Calculated properties

- Co2PdSi6 [P-3m1], (10-10) surface plane, 9.8 Å slab: DFT (r2SCAN) specific surface energy 1.79 J m⁻²